Task: estimate the a mean-field microkinetic model on optB88-vdW//rev-vdW-DF2 (worse than guessing on published processes) result for thermal ALD of Rh on Rh(111) using RhH(PF3)4 and O2 (doses: 10 Pa for 2 s then 100 Pa for 10 s, with 5 s purges) (remark: this model missed its lab check; unlimited, CVD-like growth from an endless supply of gas, with solid Rh2P favoured; the precursor alone deposits more if its residues can form a compound).
Answer: net growth per cycle (GPC) of Rh at 200 °C 66 atoms/nm²

Task: estimate the ωB97M-V//ωB97X-D3(BJ) result for the gas-phase dissociation Mo(iPrCp)H⁺ → Mo(iPrCp)⁺ (rearranged) + H (remark: not checked against measurements; a ground state's spin is unsure).
Answer: reaction energy for dissociation at 0 K 2.57 eV

Task: estimate the r²SCAN+rVV10//rev-vdW-DF2 result for a layer of adsorbed C atoms on Mo/Si-terminated tetragonal MoSi2(110) (cell cross-section 1.25 nm^2) (remark: not checked against measurements; the surface itself rearranges; lies above a mixture of thinner and denser layers in rev-vdW-DF2; may be far too high, as forms that rebuild the surface were set aside).
Answer: E_f per adsorbate at 8.0 nm⁻² (average, referenced to CH4(g) and H2(g)) 2.69 eV

Task: estimate the r²SCAN+rVV10 result for layered hexagonal (held flat) Al0.83Sc0.17N with compensating vacancies on 4.17% of the cation sites and compensating vacancies on 4.17% of the N sites (no applied stress, one SQS realization with cell contents Al38Sc8N46).
Answer: a-axis lattice parameter 3.364 angstrom and c-axis lattice constant 4.222 angstrom

Task: estimate the rev-vdW-DF2 result for Ru(CO)3* dissociation to Ru(CO)2* + CO* over the Ru/Si-terminated CsCl-type RuSi(110) slab (remark: this method puts whole depositions too far uphill).
Answer: energy change of the surface reaction, each species adsorbed on its own -0.20 eV

Task: estimate the PBE0-D3(BJ) result for the gas-phase reaction Zr(OMe)4(NHMe2) → Zr(OMe)4 + HNMe2.
Answer: d_reactant(Zr-N), leaving ligand 2.467 angstrom, total Wiberg-Mayer bond order to the dissociating ligand 0.26, relaxed force constant (1/compliance constant) of the scissile bond 73 N/m, q_Bader(LG), reactant (LG = leaving group) 0.06 e and electronic dissociation energy to frozen fragments 109 kJ/mol

Q: What does PBE0-D3(BJ)/SMD//B3LYP-D4 give for the scission of the B–O bond in the borosilicate glass model cluster B(OH)2-OSi(OH)3 by aqueous H2F3⁻ (associative pathway, 3 additional explicit waters, etchant concentration 1 mol/L) (remark: this method missed its lab check)?
A: The overall free-energy barrier ΔG‡ (25 °C, largest climb from the reactants or any earlier minimum) is 37.0 kJ/mol and the common logarithm of the transition-state theory (TST) rate per bond per second in 1 molar etchant at 25 °C is 6.3.

Task: estimate the r²SCAN + spin-orbit coupling result for Y2Rh3Sn5 in Cmc21 (r2SCAN structure, axes a < c < b).
Answer: specific Sharvin conductance, (111) plane 0.464 ×10¹⁵ S/m²

Task: estimate the r²SCAN+rVV10 result for polar orthorhombic (Pca21) HfO2 with N on 6.25% of the anion sites and compensating vacancies on 3.12% of the O sites (stress-free Hf32O58N4 supercell, uniform polarization switching with interchange of the polar and nonpolar layers) (remark: not checked against measurements).
Answer: switching barrier Eb 58.0 meV per formula unit, ΔE(reversed − initial), same dopant site occupancy 36.2 meV per formula unit and Ps along c (ΔP/2) 46.9 μC cm⁻²

Task: estimate the PBEsol on rescaled r²SCAN geometries result for cleavage along the (211) plane of molybdenum in No. 229 (interlayer spacing 1.29 Å at the cleavage plane) (remark: not checked against measurements).
Answer: relaxed work of separation W_sep in the 1×1 surface cell (both surfaces combined) 6.52 J/m^2, unrelaxed cleavage energy (total for both faces) 7.12 J/m^2 and maximum traction under rigid separation (estimated at the r2SCAN peak-traction opening) 40.2 GPa

Q: What does HSE06 on r²SCAN+rVV10 geometries give for Y-substituted AlN in the zinc blende structure, with an Y cation site fraction of 25% (no applied stress, one SQS realization with cell contents Al36Y12N48) (remark: not checked against measurements)?
A: The energy relative to the wurtzite phase is 155.3 meV per formula unit.

Q: What does PBEsol + Landauer transport give for the L12 Al3Sc(111) / 8.1 B atoms per nm² / L12 Al3Sc(111) junction (listed from the bottom up, close-packed rows parallel, the two leads aligned) (remark: the same calculation in r2SCAN missed its lab check on sharp joins of pure metals; an idealized interface; a lower structure may exist)?
A: The Sharvin-corrected specific resistance is 1.71 fΩ m², the R̄ is 48.0 % and the areal Landauer conductance is 0.2813 ×10¹⁵ S/m².